Within LAK on r2SCAN geometries, an O atom (bonded to 3 In and 1 Zn; 3.37 Å from the defect) at interstitial H (charge -1; as H on metal; nearest metals Zn at 1.7 Å, In at 1.9 Å, Zn at 3.0 Å, Ga at 3.3 Å and Ga at 3.5 Å) in a-InGaZnO4 at a low density of 5.53 g/cm³ (remark: such values missed their lab check; a learned potential made the glass; usually not the lowest form at this charge) is found to have a ¹⁷O quadrupolar coupling constant C_Q of -2.06 MHz. the gas-phase ion-pair formation e⁻ + Ta(NEt2)3 → Ta(NEt2)2⁺ (rearranged) + NEt2⁻ + e⁻ was studied in PBE0-D3(BJ)//ωB97X-D3(BJ) (remark: not checked against measurements; a ground state's spin is unsure), where its thermochemical threshold E_th(0 K) equals 8.32 eV. an Mo self-adatom at a close-packed step on Mo(110), Ge impurities filling alternate edge positions was studied in transition-state theory on PBEsol with r2SCAN+rVV10's prefactor (remark: the same calculation in r2SCAN+rVV10 missed its lab check on barriers; the adatom is metastable, as it's lower once it enters or rearranges the surface; the added element's arrangement is assumed), where its hopping rate per path along the step edge, at its foot, at 25 °C equals 14 s⁻¹, its hopping rate per path along the step edge, at its foot, at 100 °C equals 2600 s⁻¹, its hopping rate per path along the step edge, at its foot, at 250 °C equals 1e+06 s⁻¹ and its hopping rate per path along the step edge, at its foot, at 400 °C equals 2.8e+07 s⁻¹. Substitutional tellurium on the oxygen site (Te_O) in beta-gallium oxide (most stable geometry for each charge state) was studied in DD-r2SCAN (remark: not checked against measurements), where its relaxation volume ΔV_rel of the +2 charge state, Fermi energy at the valence band edge equals 18.0 Å^3, its defect relaxation volume in charge state +2 at E_F = E_CBM equals 32.4 Å^3, its biaxial strain coefficient of the formation energy ((001) plane, tensile strain positive) in charge state +2, Fermi energy at the valence-band maximum equals -172 meV/% and its strain coefficient of the formation energy for uniaxial stress along [100], tension positive, charge state q = +2, E_F = VBM equals -16 meV/%. An H atom (neighbours In at 1.72 Å (which has 4 O), In at 2.18 Å (4 O); nearest O at 2.11 and 2.61 Å) at an O vacancy holding one H (charge 0; as H on metal; the missing O was bonded to 3 In and 1 Ga; nearest metals Ga at 1.6 Å, In at 2.3 Å, In at 2.5 Å, In at 3.6 Å and Ga at 3.8 Å) in amorphous indium gallium zinc oxide with an atomic ratio of In:Ga:Zn = 3:1:1 was studied in DFT (r2SCAN) (remark: a learned potential made the glass; it may ionize in a larger cell; this form is never the stable one in HSE06), where its l = 0 component of the spin population in the atom's PAW augmentation sphere equals 0.023 electrons. Within scalar-relativistic r2SCAN, an isolated pair of neutral K and Se atoms (lowest electronic state found, spin-unrestricted) is found to have a spin-squared expectation value ⟨S²⟩ at 1.8 Å of 0.75, a spin-squared expectation value ⟨S²⟩ at 2 Å of 0.75, a spin-squared expectation value ⟨S²⟩ at 2.2 Å of 0.76 and a spin-squared expectation value ⟨S²⟩ at 2.4 Å of 0.76. A Ga atom (bonded to 5 O; 3.70 Å from the defect) at an O vacancy holding two H (charge 0; as two H on metals; the missing O was bonded to 1 Ga and 3 Zn; nearest metals Ga at 1.8 Å, Zn at 2.0 Å, Zn at 2.2 Å, Zn at 2.2 Å and Ga at 3.0 Å) in amorphous indium gallium zinc oxide with an atomic ratio of In:Ga:Zn = 1:3:2 was studied in DFT (r2SCAN) (remark: such values missed their lab check; a learned potential made the glass), where its ⁷¹Ga quadrupole coupling C_Q (eQV_zz/h) equals 30.9 MHz and its quadrupolar asymmetry equals 0.15. Bis(cyclopentadienyl)cobalt adsorbed on a full inhibitor layer of (dimethylamino)trimethylsilane (bound by SiMe3(NMe2) → SiC5H14N* + ½ H2; 2.0 per nm²) on clean cobalt (0001) surface (1.47 nm² surface unit cell, gas-phase pressure of 10 Pa) was studied in transition-state theory on optB88-vdW//r2SCAN+rVV10 (remark: not checked against measurements; its electronic state is in doubt; with estimated vibrations), where its log₁₀ of the equilibrium fractional surface coverage of the undissociated molecule at 250 °C, reactions excluded equals -4.8.